Simulation summary

crystal & case & method & Bader charge on the adsorbate (net) [e] & adsorbate-induced work function change, one adsorbate per 1.35 nm² [eV] & highest-frequency harmonic mode of the adsorbate [cm⁻¹] \\
\hline
Me-amd adsorbed on Ru(10-15) & Me-amd: N,N'-dimethylacetamidinate & rev-vdW-DF2 & -0.33 & -0.84 & 3057 \\